Q: What does DFT-HSE06 give for Te at the O position (Te_O) in monoclinic HfO2 (P21/c) (on the O site with 3 Hf neighbours at a mean 2.08 Å, net spin 1 μB at charge +3 and 0 μB at charge +2, in a metastable form at charge +3) (remark: it has rearranged away from the named sites; one charge is never the lowest (negative U))?
A: The (3+/2+) thermodynamic transition level above the valence band edge is 1.85 eV and the (3+/2+) thermodynamic transition level below the conduction band edge is 3.87 eV.